{"compound": "SbBN2", "space_group": "P3m1", "system": "Se substitutional on N (site 2 of 4), 25% Se", "method": "r2SCAN+rVV10", "average DOS within approximately ±0.4 eV of the Fermi level [states/eV per atom]": 0.153}
{"compound": "CoPt3Cu2", "space_group": "P3m1", "system": "Ir substitutional on Pt (next to 3 Co and 9 Pt), 8.33% Ir", "method": "optB88-vdW", "average DOS within approximately ±0.4 eV of the Fermi level [states/eV per atom]": 0.774, "spin polarization near the Fermi level [%]": -28.91, "total magnetization of the cell [Bohr magnetons]": 8.435, "highest spin moment of any atom [Bohr magnetons]": 1.808}